- reaction Ti(NH2)CpCl3* → TiCp(NH)Cl3* + H* on N/Ti-terminated TiN(100): rev-vdW-DF2 d(N–H) at the transition state for the bond being cleaved 1.40 angstrom, transition-state imaginary-mode wavenumber with immobile slab atoms, sign dropped 1459 cm-1, Bader charge on the adsorbate in the transition state (net) -0.96 e, ZPE difference between transition state and initial state -0.15 eV
- reaction Mo((CH3)3CN)2(N(CH3)2)2(NH2)* → Mo((CH3)3CN)2(HN(CH3)2)(N(CH3)2)(NH)* on Mo/N-terminated β-Mo2N(001): rev-vdW-DF2 (remark: the program warned about an electronic state; a much lower path may exist) d(N–H) at the transition state for the bond being cleaved 1.25 angstrom, d_TS(N-H), forming bond 1.34 angstrom, transition-state imaginary-mode wavenumber with immobile slab atoms, sign dropped 1273 cm-1, Bader charge on the adsorbate in the transition state (net) -0.99 e, ZPE difference between transition state and initial state -0.13 eV
- reaction 2 NH2* → NH3* + NH* on Hf/N-terminated HfN(100): rev-vdW-DF2 (remark: the program warned about an electronic state) d(N–H) at the transition state for the bond being cleaved 1.41 angstrom, d_TS(N-H), forming bond 1.25 angstrom, transition-state imaginary-mode wavenumber with immobile slab atoms, sign dropped 1009 cm-1, Bader charge on the adsorbate in the transition state (net) -1.14 e, ZPE difference between transition state and initial state -0.16 eV
- reaction CH3O* + NH3* → CH3OH* + NH2* on N-terminated ε-TaN(10-11): rev-vdW-DF2 d(N–H) at the transition state for the bond being cleaved 1.85 angstrom, d_TS(O-H), forming bond 1.04 angstrom, transition-state imaginary-mode wavenumber with immobile slab atoms, sign dropped 65 cm-1, Bader charge on the adsorbate in the transition state (net) -0.59 e, ZPE difference between transition state and initial state -0.06 eV
- loss of one H atom from adsorbed CH3C(CH3)NH to the Mo(111) surface, leaving CH3C(CH3)N* and H*: rev-vdW-DF2 d(N–H) at the transition state for the bond being cleaved 1.36 angstrom, transition-state imaginary-mode wavenumber with immobile slab atoms, sign dropped 1263 cm-1, Bader charge on the adsorbate in the transition state (net) -0.88 e, ZPE difference between transition state and initial state -0.18 eV
- bond scission in adsorbed CH2NH yielding CH2N* + H* on the Ni/Si termination of NiSi(010) (Miller indices for b < a < c): rev-vdW-DF2 d(N–H) at the transition state for the bond being cleaved 1.49 angstrom, transition-state imaginary-mode wavenumber with immobile slab atoms, sign dropped 1509 cm-1, Bader charge on the adsorbate in the transition state (net) -1.50 e, ZPE difference between transition state and initial state -0.22 eV
- the reaction NH3* → NH2* + H* on Ir(111) precovered with 7.8 F per nm², 1.03 nm² cell: rev-vdW-DF2 d(N–H) at the transition state for the bond being cleaved 1.66 angstrom, transition-state imaginary-mode wavenumber with immobile slab atoms, sign dropped 974 cm-1, Bader charge on the adsorbate in the transition state (net) 0.13 e, ZPE difference between transition state and initial state -0.26 eV